Within DFT (PBE), zinc-blende AsGa(110) surface (6.1 Å slab) is found to have a mean distance to the nearest neighbour of 2.488 Å, a distance between the film's outermost nuclei of 4.552 Å and a shortest distance between two atoms of 2.473 Å.
scheelite-type O4PbW(001) surface (space group I41/a) (11.9 Å slab) was studied in DFT-LDA, where its ionization potential equals 7.37 eV.
Within WC, the (110) surface of Au (space group Im-3m) (9.2 Å film) (remark: doubtful: it includes the strain energy of another functional's geometry) is found to have a surface energy of 1.00 J/m². Experiment gives Au (Fm-3m) a mean surface energy of 1.35 J/m².
Within DFT (PBE), AgAl8AuCu2 (space group C222) (remark: doubtful: the cell and its end members may not have kept one structure) is found to have an energy of mixing from AuCuAl4 and AgCuAl4 in the Cmme structure of -3.964 meV/atom.
Within DFT (PBE), the (110) surface of BN (space group F-43m) (9.0 Å film) is found to have a mean distance to the nearest neighbour of 1.525 Å, a distance between the film's outermost nuclei of 7.673 Å and a shortest distance between two atoms of 1.458 Å.
The (101) surface of gamma-TiAl (space group P4/mmm) (13.9 Å film) was studied in EAM (force field), where its surface energy equals 1.15 J/m².
Within DFT (PBE), the (11-20) surface of HfTiTaN3 (space group P3m1) (4.6 Å film) (remark: doubtful: it includes the strain energy of another functional's geometry) is found to have a surface energy of 2.60 J/m².
Within DFT (PBE), Cu3Au-type HfRh3(111) surface (9.1 Å slab) is found to have a surface energy of 2.08 J/m².